Simulation summary

At the DFT (PBEsol) level, a two-dimensional (2D) nanosheet of SnGeBi$_{4}$Se$_{8}$ (remark: doubtful) shows a WF of 5.57 eV.
According to r2SCAN meta-GGA, a (110)-oriented surface of Fe$_{3}$Co$_{2}$Pt in P4/mmm (7.8 Å thick film) has a WF of 4.88 eV.
According to r2SCAN meta-GGA, a (100)-oriented surface of MgAg$_{3}$ in I4/mmm (6.1 Å thick film) has a WF of 4.04 eV.
At the DFT (PBE) level, a (100)-oriented surface of TiPtSi$_{2}$ in Pmn2$_{1}$ (6.1 Å thick film) shows a WF of 4.55 eV.